Computed values

CuNiSrSi (#160); PBEsol; density of electronic states g(E) within roughly 0.2 eV on either side of the Fermi level: 0.462 states/eV per atom; mean carrier speed at the Fermi energy: 5.551 10⁵ m/s; G_H: 37.11 GPa; VRH-averaged elastic modulus E: 96.13 GPa; elastic stiffness constant C11: 189.6 GPa; elastic stiffness constant C12: 65.11 GPa